First-principles data

crystal; symmetry; system; method; remark; result
NaFeO3; R-3; -; DFT (r2SCAN); without LO-TO splitting; top optical phonon 674 cm-1
In4NAs3; P3m1; fixed In4NP3 cell; DFT (LDA); -; density of states within about 0.2 eV of the Fermi level 0.090 states/eV per atom